First-principles data

r²SCAN+rVV10 run on AgMgGaTe3 [Cm] finished: net moment = 0.00 μB per atom